Simulation summary

magnesium plumbide (space group Fm-3m, cubic) by PBEsol -> bulk elastic modulus 39 GPa [measured: bulk modulus = 38.6 GPa (Voigt average from measured stiffnesses)]
LiIrIn2 (space group Fm-3m) by PET-MAD-S 1.6 (machine-learned potential) -> bulk elastic modulus 108 GPa
BaAg2TiSe4 (space group I222, orthorhombic) by PET-MAD-S 1.6 (machine-learned potential) -> bulk elastic modulus 36 GPa
Cu6S3SeTe2 (space group P3m1) by PET-OMat-S (machine-learned potential) -> bulk elastic modulus 70 GPa